Computed values

formula & case & method & remark & In-O bond length (min) [Å] & maximum In–O bond length [Å] & In–O bond length to the adsorbate [Å] \\
\hline
surface-hydroxylated bixbyite-structured In$_2$O$_3$(111) bearing 3.4 bridge-bonded OH per nm² & surface In atom (bonded to 5 O, and to O of the adsorbate; 1.4 Å below the adsorbate-free surface's top heavy atom; one of 2 alike) beside the adsorbed product of the step OH* + HCOOH → O2CH* + H2O, coverage 0.56 per nm² & r2SCAN+rVV10 & the product may have lower forms & 2.11 & 2.32 & 2.21 \\